Within rev-vdW-DF2, the band of the N-H stretch of weakly hydrogen-bonded NH bonded to two Si (9 modes per cell) on β-Si3N4(0001) with 6.0 F and 6.0 NH per nm² (cell area 1.5 nm²) (remark: such values missed their lab check in r2SCAN+rVV10) is found to have a harmonic wavenumber (intensity-weighted mean) of 3428 cm-1. The band of the antisymmetric Mo-Cl stretch of Cl bonded to Mo (one mode per cell) at the reacting site before the step O-H* + (O)2MoCl3* → (O)3MoCl2* + HCl (earlier: MoCl5 binds at O-H and loses Cl as HCl, then the grafted group loses Cl as HCl to another O-H) on amorphous SiO2 with 4.1 OH per nm² (1.5 nm² cell) was studied in rev-vdW-DF2 (remark: such values missed their lab check in r2SCAN+rVV10; one small patch, and a learned potential made the glass; less sure, as it couples to atoms that were held), where its harmonic wavenumber equals 348 cm-1.